Calculated properties

At the HSE06 on r2SCAN geometries level, an O atom (bonded to 2 Ga and 2 Zn; 3.76 Å from the defect) at an O vacancy (charge +2; the missing O was bonded to 2 In and 1 Ga; nearest metals In at 2.5 Å, In at 2.6 Å, Ga at 2.6 Å, Ga at 3.2 Å and Zn at 3.2 Å) in amorphous InGaZnO4 (cooled at 3 K/ps) (remark: such values missed their lab check; a learned potential made the glass) shows a C_Q(¹⁷O) of 3.65 MHz.